Calculated properties

crystal; space group; system; theory; remark; result
Ba2MgAg7; P-4m2, no. 115; neutral magnesium-on-silver antisite (site 4 of 5), 30-atom cell; DFT (PBEsol); -; density of electronic states g(E) within roughly 0.4 eV on either side of the Fermi level 0.437 states/eV per atom
CuSbSe; P213, no. 198; -; DFT (r2SCAN); -; formation energy from the elements -0.08 eV per atom
Mo2Co3Si4; Imm2, no. 44; -; SOGGA; -; density of electronic states g(E) within roughly 0.2 eV on either side of the Fermi level 0.790 states/eV per atom
Mg3Pd4Al; I4/mmm, no. 139; neutral vacant aluminum site, 32-atom cell; r2SCAN+D3(BJ); -; density of electronic states g(E) within roughly 0.4 eV on either side of the Fermi level 0.344 states/eV per atom
4H-CdBr2; -; -; HSE12s; -; electron effective mass m* 0.30 mₑ
Y5Ir2Ga; Fmmm, no. 69; lanthanum-for-yttrium substitution (3-fold site), 1 in 20; r2SCAN+SOC; -; density of electronic states g(E) within roughly 0.4 eV on either side of the Fermi level 0.860 states/eV per atom
BaIrGeO6; P312; -; DFT (PBEsol); "not the ground state; doubtful"; "C44 33.22 GPa; polycrystalline Poisson's ratio ν (Hill average) 0.333; v_L (polycrystal) 4.844 km/s; transverse sound velocity v_t of the polycrystalline aggregate 2.424 km/s; θ_D from elastic constants 332.6 K"
rhombohedral AlF3; -; chlorine-for-fluorine substitution, 1 in 24; SevenNet-l3i5 (machine-learned potential); -; substitutional energy 3.87 eV
orthorhombic KNbO3; -; germanium-for-niobium substitution, 1 in 8; r2SCAN+D3(BJ); -; maximum site-projected spin moment 0.144 μ_B
GaAlNAs; P2221; Se substituting for As, 1 in 8; DFT (PBEsol); -; density of electronic states g(E) within roughly 0.4 eV on either side of the Fermi level 0.085 states/eV per atom
In12C2PN3; P1; -; DFT (r2SCAN); -; average bond length from P to its 6 closest atoms 2.631 Å
ZrTiN; C2/m, no. 12; -; PET-OMat-S (machine-learned potential); without LO-TO splitting; top zone-centre optical mode 548 1/cm
AgGa7; Fm-3m; neutral Ag vacancy, 32-atom cell; DFT (r2SCAN); -; density of electronic states g(E) within roughly 0.4 eV on either side of the Fermi level 0.366 states/eV per atom
YGa6; P4/nbm, no. 125; (101) slab, 4.6 Å film; DFT (LDA); doubtful; density of electronic states g(E) within roughly 0.2 eV on either side of the Fermi level 0.611 states/eV per atom
ZnIrF6; R-3; neutral Ir-on-Zn antisite, 32-atom cell; SOGGA; -; "total magnetic moment per cell 3 μ_B; maximum site-projected spin moment 0.658 μ_B"
AgPd2AuO4; P2/m, no. 10; sulfur-for-oxygen substitution (3-fold site), 1 in 12; DFT (r2SCAN); -; computed energy gap between occupied and unoccupied states 0.081 eV
YScN2; P2/m; neutral Y-on-Sc antisite (site 2 of 2), 24-atom cell, from the pure elements; MACE-MPA-0 (machine-learned potential); -; E_form 0.62 eV
IrCo; -; (010) surface slab, about 8 Å thick ({0001} on the underlying hexagonal axes), with Ni for the outermost Co; DFT (r2SCAN); -; net magnetic moment μ 0.81 μ_B/atom
PdNi5; P-6m2; (11-20) surface, 3.8 Å film; vdW-DF-C09; doubtful: it includes the strain energy of another functional's geometry; surface energy per unit area 2.76 J m⁻²
NbRuCu; I4mm, no. 107; (110) slab, 4.6 Å film; hybrid DFT (HSE06); doubtful: it includes the strain energy of another functional's geometry; surface energy per unit area 2.22 J m⁻²
Y4ZnSe3; Pm-3m, no. 221; neutral interstitial selenium, 32-atom cell, from the pure elements; DFT (LDA); doubtful: it includes the strain energy of another functional's geometry; E_form -0.35 eV
Ta5Ru3; P4/mmm; (110) surface, 9.0 Å film; DFT (r2SCAN); -; computed E_g 0.00 eV
RuRh4Al5; P4/mmm, no. 123; (101) slab, 5.8 Å film; DFT (r2SCAN); -; work function φ 3.97 eV
ScIrGa; Pnma, no. 62; -; optB86b-vdW; -; computed E_g 0.00 eV